DFT results

the gas-phase dissociation RhS2⁻ → RhS + S⁻ by ωB97M-V//ωB97X-D3(BJ) (remark: not checked against measurements; unsure, as CCSD(T) disagrees; a ground state's spin is unsure; spin-contaminated; lacks the spin-orbit correction) → 0 K dissociation energy 3.68 eV
gas-phase dissociation InMe2(NEt2)⁺ → InMe2 + NEt2⁺ (rearranged) by ωB97M-V//ωB97X-D3(BJ) (remark: not checked against measurements) → 0 K dissociation energy 1.01 eV
gas-phase dissociation i-C3F7CN⁻ (much stretched) → CF3CF(CF2)CN⁻ (much stretched) + F, parent molecule: heptafluoroisobutyronitrile by ωB97M-V//ωB97X-D3(BJ) (remark: not checked against measurements) → 0 K dissociation energy 3.75 eV
gas-phase dissociation IrMeCl2⁺ → IrMeCl⁺ + Cl by ωB97M-V//ωB97X-D3(BJ) (remark: not checked against measurements; a ground state's spin is unsure) → 0 K dissociation energy 2.81 eV